Computed values

Crystal & Symmetry & Method & Mass enhancement by the Gutzwiller approximation & Electronic heat capacity coefficient γ by the Gutzwiller approximation, per formula unit [mJ/(mol K²)] & Root-mean-square local moment along one axis by the Gutzwiller approximation, on the most magnetic site [μB] \\
\hline
Zr$_{3}$Ru$_{4}$In & Im$\bar{3}$m, No. 229 & r²SCAN+Gutzwiller & 1.03 & 5.7 & 1.40 \\